Q: What does r²SCAN+rVV10 give for monoclinic C₁₄H₁₂CoF₂O₆ [No. 14]?
A: The hole mass (along b) is 8.3 m_e and the hole mass (along c) is 9.3 m_e.

Task: estimate the r²SCAN result for orthorhombic CrP₂F [No. 63].
Answer: volume 15.8 Å³/atom